Cr2LiNa3S6 (C2/m) by r2SCAN meta-GGA → ΔHf -1.1 eV per atom
Y5Ge4 (Cmce) by r2SCAN meta-GGA (remark: metallic, and in good metals electrons carry most of the heat) → κel at 300 K from the Wiedemann–Franz relation 6.7 W/(m K), bulk-to-shear modulus ratio 2.62, longitudinal speed of sound 4.50 km/s, transverse sound velocity 2.27 km/s, average elastic wave velocity vm 2.54 km/s, Debye temp. 261 K, amorphous limit of the lattice thermal conductivity 0.60 W/(m K)